Calculated properties

Within DD-PBE0, Cl on O's site in amorphous InGaZnO4 (at an O site originally bonded to Zn at 1.97 Å, Ga at 2.01 Å, In at 2.11 Å, In at 2.54 Å) (remark: a learned potential made the glass; not checked against measurements; one site in one model; includes a lasting rearrangement of the glass) is found to have a transition level below conduction band (+1/-1) of -0.42 eV. a substitutional chlorine impurity (Cl_O) in an amorphous oxide of In and Zn in the atomic ratio 5:1 (oxygen position formerly bound to one zinc (1.93 Å) and two indium atoms (2.10, 2.14 Å)) was studied in DD-PBE0 (remark: a learned potential made the glass; not checked against measurements; one site in one model; includes a lasting rearrangement of the glass), where its transition level below conduction band (+1/-1) equals -1.19 eV.